First-principles data

When orthorhombic InNd3S6 (Pnnm, No. 58) is calculated with DFT-r2SCAN, the strongest infrared line wavenumber is 195 1/cm, the infrared intensity IIR of the strongest IR-active phonon is 1204 km/mol, the total infrared intensity is 5281 km/mol and the highest longitudinal-optic (LO) polar mode frequency is 388 1/cm.
When orthorhombic B4Mg (Pnma, No. 62) is calculated with DFT-r2SCAN, the strongest infrared line wavenumber is 137 1/cm, the infrared intensity IIR of the strongest IR-active phonon is 401 km/mol, the total infrared intensity is 1466 km/mol and the highest longitudinal-optic (LO) polar mode frequency is 1135 1/cm.
We ran DFT-r2SCAN on orthorhombic BKNa2O3 (Pmmn, No. 59) and found that its strongest infrared line wavenumber is 1162 1/cm, its infrared intensity IIR of the strongest IR-active phonon is 1035 km/mol, its total infrared intensity is 2982 km/mol and its highest longitudinal-optic (LO) polar mode frequency is 1340 1/cm.
When monoclinic C8H10K4O13 (C2, No. 5) is calculated with r2SCAN+rVV10 and r2SCAN, the strongest infrared line wavenumber is 3463 1/cm, the infrared intensity IIR of the strongest IR-active phonon is 2306 km/mol, the total infrared intensity is 18695 km/mol and the highest longitudinal-optic (LO) polar mode frequency is 3485 1/cm.
When monoclinic O3YZr (C2, No. 5) is calculated with DFT-r2SCAN, the strongest infrared line wavenumber is 318 1/cm, the infrared intensity IIR of the strongest IR-active phonon is 582 km/mol, the total infrared intensity is 5756 km/mol and the highest longitudinal-optic (LO) polar mode frequency is 631 1/cm.
We ran DFT-r2SCAN on tetragonal Al2MgN4Si (I-42m, No. 121) and found that its strongest infrared line wavenumber is 679 1/cm, its infrared intensity IIR of the strongest IR-active phonon is 3080 km/mol, its total infrared intensity is 8330 km/mol and its highest longitudinal-optic (LO) polar mode frequency is 964 1/cm.
We ran r2SCAN+rVV10 and r2SCAN on tetragonal Cu6NbTaTe8 (P-4m2, No. 115) and found that its strongest infrared line wavenumber is 264 1/cm, its infrared intensity IIR of the strongest IR-active phonon is 60.1 km/mol, its total infrared intensity is 232 km/mol and its highest longitudinal-optic (LO) polar mode frequency is 267 1/cm.
When cubic Cs2F6Si (Fm-3m, No. 225) is calculated with DFT-r2SCAN, the strongest infrared line wavenumber is 718 1/cm, the infrared intensity IIR of the strongest IR-active phonon is 1576 km/mol, the total infrared intensity is 2064 km/mol and the highest longitudinal-optic (LO) polar mode frequency is 773 1/cm.
We ran DFT-r2SCAN on La2Ti2O7 (Cmc21) and found that its strongest infrared line wavenumber is 211 1/cm, its infrared intensity IIR of the strongest IR-active phonon is 3209 km/mol, its total infrared intensity is 16005 km/mol and its highest longitudinal-optic (LO) polar mode frequency is 832 1/cm.
When BaMg2P2 (P-3m1) is calculated with r2SCAN+rVV10 and r2SCAN, the strongest infrared line wavenumber is 289 1/cm, the infrared intensity IIR of the strongest IR-active phonon is 1587 km/mol, the total infrared intensity is 2669 km/mol and the highest longitudinal-optic (LO) polar mode frequency is 372 1/cm.
When monoclinic CaF12Nb2 (C2, No. 5) is calculated with r2SCAN+rVV10 and r2SCAN, the strongest infrared line wavenumber is 560 1/cm, the infrared intensity IIR of the strongest IR-active phonon is 1154 km/mol, the total infrared intensity is 4992 km/mol and the highest longitudinal-optic (LO) polar mode frequency is 755 1/cm.
We ran r2SCAN+rVV10 and r2SCAN on LaYSe3 (Pnma) and found that its strongest infrared line wavenumber is 162 1/cm, its infrared intensity IIR of the strongest IR-active phonon is 603 km/mol, its total infrared intensity is 1679 km/mol and its highest longitudinal-optic (LO) polar mode frequency is 237 1/cm.
We ran r2SCAN and HSE06 on α-CuI2O6 and found that its strongest infrared line wavenumber is 715 1/cm, its infrared intensity IIR of the strongest IR-active phonon is 1254 km/mol, its total infrared intensity is 5621 km/mol and its highest longitudinal-optic (LO) polar mode frequency is 826 1/cm.
When cubic Cu6NbSe8Ta (F-43m, No. 216) is calculated with DFT-r2SCAN, the strongest infrared line wavenumber is 281 1/cm, the infrared intensity IIR of the strongest IR-active phonon is 200 km/mol, the total infrared intensity is 421 km/mol and the highest longitudinal-optic (LO) polar mode frequency is 321 1/cm.
We ran r2SCAN+rVV10 and r2SCAN on tetragonal In2STe2 (I41md, No. 109) and found that its strongest infrared line wavenumber is 336 1/cm, its infrared intensity IIR of the strongest IR-active phonon is 424 km/mol, its total infrared intensity is 922 km/mol and its highest longitudinal-optic (LO) polar mode frequency is 350 1/cm.
We ran r2SCAN and HSE06 on monoclinic CrKP2S7 (C2, No. 5) and found that its strongest infrared line wavenumber is 593 1/cm, its infrared intensity IIR of the strongest IR-active phonon is 921 km/mol, its total infrared intensity is 3957 km/mol and its highest longitudinal-optic (LO) polar mode frequency is 628 1/cm.